DFT results

Ti(OMe)4 adsorbed on hydroxylated α-Al2O3(0001), with 15.3 bridging OH per nm² (adsorbed as the whole molecule, 0.73 per square nanometre) was studied in r²SCAN+rVV10, where its shortest bond from adsorbate Ti to surface O equals 2.24 Å, its shortest hydrogen bond (O-H···O, from the surface's H to the acceptor) equals 1.74 Å, its largest change in Ti-O bond length on adsorption equals 0.069 Å and its largest change in C-O bond length on adsorption equals 0.010 Å. Ti(OMe)4 adsorbed on Ir(111), with a quarter layer of O in fcc hollows (2×2) (adsorbed as the whole molecule, 0.98 per square nanometre) was studied in rev-vdW-DF2 (remark: a bond of the surface opens), where its shortest bond from adsorbate Ti to surface O equals 1.77 Å. Within r²SCAN+rVV10, TiCl4 adsorbed on hydroxylated β-Ga2O3(010), with 5.8 terminal OH and 5.8 bridging OH per nm² (coverage 0.73 per nm², intact) is found to have a shortest bond from adsorbate Ti to surface O of 2.08 Å, a shortest hydrogen bond (O-H···Cl, from the surface's H to the acceptor) of 2.14 Å and a largest change in Ti-Cl bond length on adsorption of 0.219 Å.